Calculated properties

Ca3 In2 Mg2, (001)-oriented slab, about 10 Å thick (on the ordered crystal's own axes), with Sr for the outermost Ca / HSE06 / workfunction 2.3 eV
TiCoGe2 in P4/nmm, (100) surface, 7.4 Å film / r²SCAN / workfunction 4.4 eV
Ag1 Ba1 Mg1 in P4/nmm, (100) facet, 4.7 Å film / r2SCAN+SOC / workfunction 2.2 eV
indium(II) selenide, (001)-oriented slab, about 9 Å thick, with Pb for the outermost In / PBEsol / workfunction 3.4 eV
Mg2YPd4Al in R-3m, (11-20) surface, 6.8 Å film / HSE06 / workfunction 3.8 eV
AgCu6 in Immm, (100) surface, 6.6 Å film / PBEsol / workfunction 4.4 eV
Au3 Hf2 Rh1 in P4mm, (110) facet, 9.8 Å film / r²SCAN / workfunction 4.6 eV
La1 Pt2 Si1 Zn1 in P4/nmm, (100) facet, 6.3 Å film / r²SCAN / workfunction 3.8 eV
Cr3 N1 in P6_322, (11-20) facet, 6.9 Å film / PBEsol / workfunction 3.8 eV
Ti2CAs in R-3m, (11-20) surface, 7.9 Å film / LDA / workfunction 4.4 eV
V5Cr3 in P4/mmm, (110) surface, 4.1 Å film / HSE12s / workfunction 4.7 eV
Hf2 S1 Se5 Ta1, 2D sheet / r2SCAN+D3(BJ)+SOC / workfunction 4.9 eV